Computed values

crystal & functional & remark & SD of ε(+2/0) over sites at the valence band top [eV] & s.d. across sites at the valence band maximum of the transition energy level ε(+2/0), with the VBM as the energy zero [eV] \\
\hline
self-trapped holes (a peroxide at charge +2) in amorphous InGaZnO4 of low density (5.53 g/cm³) & HSE & a learned potential made the glass; not checked against measurements, and a related check on crystals missed & 0.23 & 0.22 \\